Simulation summary

r2SCAN with HSE06's shift run on amorphous Zr54La46 oxynitride with 11% N (remark: a learned potential made the glass) finished: theoretical Tauc gap = 3.81 eV, refractive index at 633 nm = 2.206
r2SCAN with HSE06's shift run on Si₃₅.₇Ba₂.₉Al₂.₅O₂₀.₆N₃₈.₃ glass (remark: a learned potential made the glass) finished: theoretical Tauc gap = 4.73 eV, refractive index at 633 nm = 1.889
r2SCAN with HSE06's shift run on germanium-antimony-tellurium glass (31 at.% Ge, 15 at.% Sb and 54 at.% Te) (remark: a learned potential made the glass; this method failed a lab check: Tauc gap, between like materials) finished: theoretical Tauc gap = 0.497 eV
r2SCAN with HSE06's shift run on Sn₁₃.₆In₁₃.₃Ge₆.₈Al₂.₂O₆₄.₁ glass (remark: a learned potential made the glass) finished: theoretical Tauc gap = 2.46 eV, refractive index at 633 nm = 2.012
r2SCAN with HSE06's shift run on amorphous Sb36In17Te47 (remark: a learned potential made the glass; this method failed a lab check: Tauc gap, between like materials) finished: theoretical Tauc gap = 0.455 eV
r2SCAN with HSE06's shift run on Si₂₄.₇P₇.₄O₆₇.₉ glass (remark: a learned potential made the glass) finished: theoretical Tauc gap = 7.88 eV, refractive index at 633 nm = 1.489
r2SCAN with HSE06's shift run on germanium-antimony-selenium glass (29 at.% Ge, 22 at.% Sb and 49 at.% Se) (remark: a learned potential made the glass; this method failed a lab check: Tauc gap, between like materials) finished: theoretical Tauc gap = 0.934 eV
r2SCAN with HSE06's shift run on germanium-arsenic-selenium glass (20 at.% Ge, 8 at.% As and 72 at.% Se) (remark: a learned potential made the glass; this method failed a lab check: Tauc gap, between like materials) finished: theoretical Tauc gap = 1.73 eV